Calculated properties

According to DFT (r2SCAN), interstitial tungsten in ordered In$_{0.25}$Al$_{0.75}$As (P$\bar{4}$3m) (chemically ordered alloy) (remark: the spin is unsure; a lower state may be missing) has a local moment on the W atom (charge +1, in its PAW sphere) of 0.70 μB.
At the DFT (r2SCAN) level, interstitial tungsten in m-zirconium(IV) oxide (remark: the spin is unsure; a lower state may be missing) shows a local moment on the W atom (charge -1, in its PAW sphere) of 0.70 μB.